Computed values

| Compound | Case | Theory | Remark | F3Si desorption angle, measured from the normal as it comes clear [degrees] | Lateral center-of-mass kinetic energy of F3Si upon detachment from the surface [eV] | Internal kinetic energy of F3Si at the moment of escape [eV] | Slab kinetic energy at the moment of F3Si escape [eV] | Displacement of the most displaced slab atom as the departing F3Si clears the surface [Å] |
|---|---|---|---|---|---|---|---|---|
| (100) face of Si0.5Ge0.5, 2×1 reconstructed and covered with one hydrogen per dimer atom, after gaining 2.4 HF units per square nanometer | recoil ejection of F from the surface, outermost F coordinated to 1 Si of the surface, one run after a 5.374 eV kick straight out along the normal, lateral cell area 1.22 nm², 0 K | r2SCAN molecular dynamics | may be off, as the trajectory didn't conserve energy well | 39 | 0.07 | 1.24 | 0.14 | 0.16 |